Within PBEsol, CSi₃ in #12 is found to have an average DOS within approximately ±0.2 eV of the Fermi level of 0.128 states/eV per atom.
O₄SiSn in #3 was studied in SevenNet-0+D3(BJ) (machine-learned potential), where its ΔH_f equals -2.11 eV/atom.
Within PBEsol, N₃P₅Sn₃Zr₃ in #174 is found to have a ρ_calc of 4.236 g/cm^3, a mean nearest-neighbor separation of 2.220 angstrom, a unit cell dimension a of 9.979 angstrom, a c of 3.758 angstrom and an avg. NN distance at the Zr site (2 neighbors) of 2.071 angstrom.
CsCl-type AlRu (uniaxial strain ε = +1.6% along [001]) was studied in PBEsol, where its lowest optical-branch frequency at the BZ center (negative for an imaginary mode) equals 317.4 cm-1.